DFT results

We ran r2SCAN on a neutral oxygen monovacancy (VO) (next to 2 Nb) in trigonal Ba3Nb2TiO9 [P-3m1] (30-atom cell, from the pure elements) and found that its ΔE_f is 6.84 eV.
When neutral antisite strontium on the bismuth sublattice (SrBi) (4-fold site) in triclinic SrPd2Bi2 [P-1] (30-atom cell, from the pure elements) is calculated with PET-OMAD-S (machine-learned potential), the ΔE_f is -0.09 eV.
We ran PET-MAD-S 1.6 (machine-learned potential) on a neutral carbon monovacancy (VC) (site 1 of 5) in trigonal Nb2Si3C5 [P3m1] (40-atom cell, from the pure elements) and found that its ΔE_f is 3.23 eV.
When neutral antisite calcium on the strontium sublattice (CaSr) in orthorhombic SrCaCuGe2Si [Fmmm] (24-atom cell, from the pure elements) is calculated with SevenNet-l3i5 (machine-learned potential), the ΔE_f is 0.06 eV.
We ran r2SCAN on a neutral Ir vacancy (next to 6 Ir, 4 Sc and 4 Ti) in Sc3TiIr4 [P4/mmm] (32-atom cell, from the pure elements) and found that its ΔE_f is 2.13 eV.
When a neutral Pt-on-P antisite in BaPtP2 [P2/m] (32-atom cell, from the pure elements) is calculated with PET-MAD-S 1.6 (machine-learned potential), the ΔE_f is 0.58 eV.
When a neutral Se vacancy (site 2 of 2) in Hf2S2SeTe [P1] (24-atom cell, from the pure elements) is calculated with MACE-MPA-0 (machine-learned potential) (remark: doubtful: it includes the strain energy of another functional's geometry), the ΔE_f is 2.87 eV.
We ran PBEsol on a neutral selenium monovacancy (VSe) (next to 3 Ca and 3 La) in rhombohedral Ca3La5Se8 [R-3m] (32-atom cell, from the pure elements) and found that its ΔE_f is 4.52 eV.
When a neutral Ga vacancy (site 2 of 3) in InGa5P4As2 [C222] (24-atom cell, from the pure elements) is calculated with PBEsol, the ΔE_f is 3.60 eV.
When a neutral Ga vacancy (4-fold site) in Sr5InGa5 [P-6m2] (33-atom cell, from the pure elements) is calculated with PET-OMAD-S (machine-learned potential), the ΔE_f is 1.45 eV.
When neutral antisite lithium on the yttrium sublattice (LiY) in monoclinic Li2LaYTe4 [P2/m] (32-atom cell, from the pure elements) is calculated with PBEsol, the ΔE_f is 3.70 eV.
We ran SevenNet-0 (machine-learned potential) on a neutral Sb-on-Y antisite (next to 3 Sb and 3 Te) in Y8Sb3PTe4 [R-3m] (32-atom cell, from the pure elements) and found that its ΔE_f is 2.27 eV.